Calculated properties

Rh2PdInB (P4/mmm)
functional: r²SCAN
principal component of the electric field gradient at the indium site: -2.96 ×10²¹ V/m²
quadrupole asymmetry parameter for indium: 0.00
In quadrupolar coupling constant CQ (absolute value): 55.3 MHz
In NQR frequency ν_NQR (highest line): 9.22 MHz
principal component of the electric field gradient at the boron site: 0.45 ×10²¹ V/m²
quadrupole asymmetry parameter for boron: 0.00

Zr5Zn4In (P4/mmm)
functional: r²SCAN
principal component of the electric field gradient at the indium site: -8.54 ×10²¹ V/m²
quadrupole asymmetry parameter for indium: 0.00
In quadrupolar coupling constant CQ (absolute value): 159 MHz
In NQR frequency ν_NQR (highest line): 26.6 MHz

Ba5Nb3O3F20 (P63/m)
functional: r²SCAN
principal component of the electric field gradient at the niobium site: -11.1 ×10²¹ V/m²
quadrupole asymmetry parameter for niobium: 0.68
Nb quadrupolar coupling constant CQ (absolute value): 86.1 MHz
Nb NQR frequency ν_NQR (highest line): 13.8 MHz
principal component of the electric field gradient at the oxygen site: -3.90 ×10²¹ V/m²
quadrupole asymmetry parameter for oxygen: 0.18

BaVAs2O8 (P21/c)
functional: r2SCAN+U
principal component of the electric field gradient at the barium site: 9.24 ×10²¹ V/m²
quadrupole asymmetry parameter for barium: 0.41
Ba quadrupolar coupling constant CQ (absolute value): 52.7 MHz
Ba NQR frequency ν_NQR (highest line): 27.1 MHz
principal component of the electric field gradient at the vanadium site: 7.78 ×10²¹ V/m²
quadrupole asymmetry parameter for vanadium: 0.18

K4BaGe3O9 (C2)
functional: r²SCAN
principal component of the electric field gradient at the barium site: -10.4 ×10²¹ V/m²
quadrupole asymmetry parameter for barium: 0.19
Ba quadrupolar coupling constant CQ (absolute value): 59.4 MHz
Ba NQR frequency ν_NQR (highest line): 29.8 MHz

Ba2CoTiO6 (C2/m)
functional: r2SCAN+U
principal component of the electric field gradient at the titanium site: -1.27 ×10²¹ V/m²
quadrupole asymmetry parameter for titanium: 0.86
Ti quadrupolar coupling constant CQ (absolute value): 7.58 MHz
Ti NQR frequency ν_NQR (highest line): 1.50 MHz

Li2Tl2GeTe4 (Fmm2)
functional: r2SCAN+rVV10
principal component of the electric field gradient at the lithium site: -0.033 ×10²¹ V/m²
quadrupole asymmetry parameter for lithium: 0.72
Li quadrupolar coupling constant CQ (absolute value): 0.032 MHz
Li NQR frequency ν_NQR (highest line): 0.017 MHz
principal component of the electric field gradient at the thallium site: -5.73 ×10²¹ V/m²
quadrupole asymmetry parameter for thallium: 0.57

Y2OBr3 (C2/m)
functional: r2SCAN+rVV10
principal component of the electric field gradient at the oxygen site: -1.40 ×10²¹ V/m²
quadrupole asymmetry parameter for oxygen: 0.54
O quadrupolar coupling constant CQ (absolute value): 0.868 MHz
O NQR frequency ν_NQR (highest line): 0.248 MHz

La5Bi2O12 (C2/m)
functional: r²SCAN
principal component of the electric field gradient at the bismuth site: -21.1 ×10²¹ V/m²
quadrupole asymmetry parameter for bismuth: 0.71
Bi quadrupolar coupling constant CQ (absolute value): 215 MHz
Bi NQR frequency ν_NQR (highest line): 34.3 MHz

RbAgTcCl6 (P-31c)
functional: r2SCAN+rVV10
principal component of the electric field gradient at the rubidium site: -1.83 ×10²¹ V/m²
quadrupole asymmetry parameter for rubidium: 0.01
Rb quadrupolar coupling constant CQ (absolute value): 5.90 MHz
Rb NQR frequency ν_NQR (highest line): 2.95 MHz
principal component of the electric field gradient at the silver site: 2.51 ×10²¹ V/m²
quadrupole asymmetry parameter for silver: 0.00

LaY4Al5 (P4/mmm)
functional: r²SCAN
principal component of the electric field gradient at the lanthanum site: -5.72 ×10²¹ V/m²
quadrupole asymmetry parameter for lanthanum: 0.00
La quadrupolar coupling constant CQ (absolute value): 28.5 MHz
La NQR frequency ν_NQR (highest line): 6.10 MHz

LaRu2AlC (Cmcm)
functional: r²SCAN
principal component of the electric field gradient at the carbon site: -2.95 ×10²¹ V/m²
quadrupole asymmetry parameter for carbon: 0.12

Sr2SnSe3F2 (Pnma)
functional: r²SCAN
principal component of the electric field gradient at the strontium site: 3.65 ×10²¹ V/m²
quadrupole asymmetry parameter for strontium: 0.11
Sr quadrupolar coupling constant CQ (absolute value): 26.9 MHz
Sr NQR frequency ν_NQR (highest line): 4.48 MHz
principal component of the electric field gradient at the tin site: -13.3 ×10²¹ V/m²
quadrupole asymmetry parameter for tin: 0.42

Y2ScNiCu2Al3 (Amm2)
functional: r²SCAN
principal component of the electric field gradient at the yttrium site: 1.66 ×10²¹ V/m²
quadrupole asymmetry parameter for yttrium: 0.40
principal component of the electric field gradient at the scandium site: -0.80 ×10²¹ V/m²
quadrupole asymmetry parameter for scandium: 0.64
Sc quadrupolar coupling constant CQ (absolute value): 4.27 MHz
Sc NQR frequency ν_NQR (highest line): 0.875 MHz

TlMnVF6 (C2)
functional: r2SCAN+U
principal component of the electric field gradient at the vanadium site: 7.61 ×10²¹ V/m²
quadrupole asymmetry parameter for vanadium: 0.61
V quadrupolar coupling constant CQ (absolute value): 9.57 MHz
V NQR frequency ν_NQR (highest line): 1.97 MHz

Ti2IrPdCu2Al2 (P-4m2)
functional: r²SCAN
principal component of the electric field gradient at the titanium site: 1.54 ×10²¹ V/m²
quadrupole asymmetry parameter for titanium: 0.95
Ti quadrupolar coupling constant CQ (absolute value): 9.19 MHz
Ti NQR frequency ν_NQR (highest line): 1.78 MHz
principal component of the electric field gradient at the palladium site: -0.74 ×10²¹ V/m²
quadrupole asymmetry parameter for palladium: 0.00

Mg2Zn2In (P4/mbm)
functional: r²SCAN
principal component of the electric field gradient at the magnesium site: 0.66 ×10²¹ V/m²
quadrupole asymmetry parameter for magnesium: 0.50
Mg quadrupolar coupling constant CQ (absolute value): 3.20 MHz
Mg NQR frequency ν_NQR (highest line): 0.919 MHz
principal component of the electric field gradient at the zinc site: -2.65 ×10²¹ V/m²
quadrupole asymmetry parameter for zinc: 0.13

Ba3Au4Sb2 (C2/m)
functional: r2SCAN+rVV10
principal component of the electric field gradient at the antimony site: -24.3 ×10²¹ V/m²
quadrupole asymmetry parameter for antimony: 0.33
Sb quadrupolar coupling constant CQ (absolute value): 319 MHz
Sb NQR frequency ν_NQR (highest line): 93.9 MHz

K3NaVCl6 (R-3c)
functional: r2SCAN+U+rVV10
principal component of the electric field gradient at the chlorine site: 4.85 ×10²¹ V/m²
quadrupole asymmetry parameter for chlorine: 0.22
Cl quadrupolar coupling constant CQ (absolute value): 9.59 MHz
Cl NQR frequency ν_NQR (highest line): 4.83 MHz

La4BiSb2N2 (C2/m)
functional: r2SCAN+rVV10
principal component of the electric field gradient at the bismuth site: 123 ×10²¹ V/m²
quadrupole asymmetry parameter for bismuth: 0.25
Bi quadrupolar coupling constant CQ (absolute value): 1250 MHz
Bi NQR frequency ν_NQR (highest line): 207 MHz
principal component of the electric field gradient at the antimony site: -19.1 ×10²¹ V/m²
quadrupole asymmetry parameter for antimony: 0.50

SrCaCuGe3 (Fmmm)
functional: r²SCAN
principal component of the electric field gradient at the strontium site: -0.60 ×10²¹ V/m²
quadrupole asymmetry parameter for strontium: 0.69
Sr quadrupolar coupling constant CQ (absolute value): 4.41 MHz
Sr NQR frequency ν_NQR (highest line): 0.706 MHz
principal component of the electric field gradient at the calcium site: -0.05 ×10²¹ V/m²
quadrupole asymmetry parameter for calcium: 0.87

K2PaF7 (C2/c)
functional: r²SCAN
principal component of the electric field gradient at the potassium site: -1.43 ×10²¹ V/m²
quadrupole asymmetry parameter for potassium: 0.84
K quadrupolar coupling constant CQ (absolute value): 2.08 MHz
K NQR frequency ν_NQR (highest line): 1.16 MHz
principal component of the electric field gradient at the protactinium site: 48.0 ×10²¹ V/m²
quadrupole asymmetry parameter for protactinium: 0.32

Sc6GeS4 (Cmcm)
functional: r²SCAN
principal component of the electric field gradient at the germanium site: 7.31 ×10²¹ V/m²
quadrupole asymmetry parameter for germanium: 0.86
Ge quadrupolar coupling constant CQ (absolute value): 34.6 MHz
Ge NQR frequency ν_NQR (highest line): 5.41 MHz

Ac(CN2)Br (P21/m)
functional: r²SCAN
principal component of the electric field gradient at the actinium site: -22.3 ×10²¹ V/m²
quadrupole asymmetry parameter for actinium: 0.14
principal component of the electric field gradient at the carbon site: -4.06 ×10²¹ V/m²
quadrupole asymmetry parameter for carbon: 0.16
principal component of the electric field gradient at the bromine site: 7.14 ×10²¹ V/m²
quadrupole asymmetry parameter for bromine: 0.72